Simulation summary

ordered Mg<sub>0.6</sub>Zn<sub>0.4</sub>S in Immm, #71 was studied in PBE+D3(BJ), where its ΔH<sub>f</sub> equals -1.35 eV atom⁻¹.